Simulation summary

Within WC, WP (Fm-3m) (remark: doubtful: it includes the strain energy of another functional's geometry) is found to have a ΔE relative to the WC-type structure of 822.6 meV/atom.